First-principles data

With DD-r2SCAN, we obtain for Fe_{Ge} in rutile germanium oxide (μ_tot(q = 0) = 4 μB, μ_tot(q = -1) = 5 μB, q = 0 in a metastable atomic configuration) an ε(-/0) − Ev of 1.22 eV and an Ec − ε(-/0) of 3.78 eV.
Calculations on an Ni atom dissolved interstitially in amorphous Nb2O5 (mean of per-cell minimum-energy sites) with r2SCAN+rVV10 on r2SCAN geometries (remark: not checked against measurements; a learned potential made the glass) yield an ε(2+/3+) − Ev of 1.05 eV.
Calculations on the (V_{O} + V_{O}) complex in hafnium zirconate (Pc) (on the O site with 2 Hf + 2 Zr neighbours at a mean 2.19 Å and the O site with 2 Hf + 2 Zr neighbours at a mean 2.19 Å, net spin 0 μB at charge 0 and 1 μB at charge -1, metastable configuration at charge 0) with HISS (remark: one charge is never the lowest (negative U); this method missed its lab check) yield an ε(-/0) − Ev of 5.66 eV and an Ec − ε(-/0) of 0.83 eV.
With HSE06, we obtain for the (S_{O} + Zr_{Si}) complex in α-quartz silicon(IV) oxide (μ_tot(q = +3) = 1 μB, μ_tot(q = +2) = 0 μB, q = +3 in a metastable atomic configuration) (remark: it has rearranged away from the named sites; an unsure charge correction) an ε(2+/3+) − Ev of 0.05 eV and an Ec − ε(2+/3+) of 7.77 eV.